Calculated properties

CuSnSbTe in R3m by DFT-PBEsol -> bulk modulus 51 GPa